Calculated properties

crystal, case, functional, remark, binding energy Eb of the oxygen 1s level with respect to the vacuum level of the surface without adsorbates (calibrated to one measured line) [eV], oxygen 1s core-electron binding energy shift (ΔCEBE) from the same level in the substrate [eV]
α-cristobalite SiO₂(101) with 4.9 Q³ silanols/nm², "surface O atom (bonded to H and Si, and to La of the adsorbate; 0.1 Å above the adsorbate-free surface's top heavy atom) beside intact adsorbed La(iPrCp)3, adsorbed at an areal density of 0.61/nm²", HSE06 ΔSCF on r²SCAN+rVV10 geometries, "its lab check passed, but had no case like this", 538.63, 0.68